HSE06 hybrid DFT predicts that the Li_Ga–Sc_Ga complex in wurtzite GaN [P6₃mc] (charge -1, spin 1/2, about C1 symmetry, nucleus: Ga with 4 N at 1.93 to 1.95 Å, 1.94 Å from the atom with the most spin, the higher in isotropic coupling's size of 2 such) has a nuclear quadrupole coupling constant (NQCC) of gallium-69 of 13.3 MHz, an asymmetry of the EFG tensor of 0.24, a Voronoi spin population of the atom of -0.006 electrons, a net s-electron spin within the atom's projector augmented-wave sphere of -0.006 electrons, a p-orbital spin population in the atom's PAW sphere of -0.011 electrons and an atomic d spin population ρd (PAW sphere) of 0.009 electrons.